According to rev-vdW-DF2//r2SCAN+rVV10, the reaction PH3 → PH2* + H* (opening one of the surface's Si-Si bonds) on Si(100)-(2×1), with one Cl on each dimer atom (1.18 nm² cell) (remark: r2SCAN+rVV10 missed its lab check on barriers) has an activation barrier from the adsorbed state of 1.71 eV and a transition-state level, with the zero of energy at the separated reactants of 1.57 eV.

At the r2SCAN+rVV10 level, the etch step (*O)3Ti(OH) + HCl(g) → (*O)3TiCl + H2O(g) (HCl replacing OH; Ti in place of the reacting Si atom) on α-cristobalite SiO2(101) surface with 4.9 single silanols/nm² (computational cell spanning 1.63 nm² in the surface plane) (remark: this method missed its lab check on barriers; a higher saddle may lie on the way; the saddle covers only a later part of the step) shows an activation energy relative to the start of the reaction path of 0.29 eV, a transition-state energy minus the sum of the isolated reactant energies of -0.63 eV and a ΔE_overall (maximum of later-state minus earlier-state energy, incl. desorption) of 0.67 eV.